Within r2SCAN+rVV10, HgGaAlSiAs<sub>4</sub> (Pc, no. 7) is found to have an energy of formation of -0.27 eV/atom.
Within r2SCAN with the coupling to phonons, MgNbB<sub>4</sub> (Pmma, no. 51) is found to have a Sommerfeld coefficient γ in r2SCAN, with any correction for spin-orbit coupling of 2.45 mJ/(mol K²).